1. (0001) face of beta-Si$_{3}$N$_{4}$ carrying 6.0 NH$_{2}$ sites and 6.0 NH sites per nm², band of the C-H stretch of CH2 bonded to C and N (the higher in wavenumber of 2 such; 2 modes per cell) at the reacting site after the step N-H* + Hf(NEtMe)4 → N-Hf(NEtMe)3* + HNEtMe, cell area 1.5 nm²: DFT (PBEsol) (remark: such values missed their lab check in r2SCAN+rVV10; the product may have lower forms) harmonic band position averaged over modes with intensities as weights 2968 cm^-1
2. OH-covered monoclinic HfO$_{2}$($\bar{1}$11) (2.3 terminal OH nm⁻², 2.3 bridging OH nm⁻²), band of the skeletal bend at Mo bonded to five C and O (mixed with the skeletal bend at C bonded to Mo and O; skeletal bend at O bonded to C and Hf; the 2nd highest in wavenumber of 3 such; 2 modes per cell) at the reacting site after the step Mo(CO)6 → Mo(CO)5* + CO, cell area 1.3 nm²: r2SCAN+rVV10 (remark: such values missed their lab check in r2SCAN+rVV10; the product may have lower forms) harmonic band position averaged over modes with intensities as weights 613 cm^-1, vibrational wavenumber in the harmonic approximation with hydrogen exchanged for deuterium 613 cm^-1